Computed values

monoclinic ZrW2N3 (Cm, monoclinic); r2SCAN; mean distance from the Zr site to its 6 nearest neighbours: 2.256 Å
Cs2ZrCl4Br2 (C2/m); r2SCAN; mean distance from the Zr site to its 6 nearest neighbours: 2.532 Å